Calculations on interstitial Co in diamond-cubic Ge (Fd-3m) (at the measured lattice, charge +1, spin 1, about Td symmetry, nucleus: Ge with 4 Ge at 2.45 Å, 4.69 Å from the atom with the most spin, mean of 12 alike) with PBEsol on HSE06 geometries (remark: the isotropic part lacks core polarization) yield a ⁷³Ge Fermi contact hyperfine interaction of -1.89 MHz and a b(⁷³Ge) (hyperfine tensor with A∥ = a + 2b) of -0.33 MHz.

With PBEsol on HSE06 geometries, we obtain for F(O)–F(O) in hexagonal GeO₂ (charge +1, spin 1/2, about C1 symmetry, nucleus: Ge with 3 O at 1.73 to 2.08 Å, part of the defect and with the most spin) (remark: this charge is never the stable one; the isotropic part lacks core polarization) a ⁷³Ge Fermi contact hyperfine interaction of -897 MHz and a b(⁷³Ge) (hyperfine tensor with A∥ = a + 2b) of -14.1 MHz.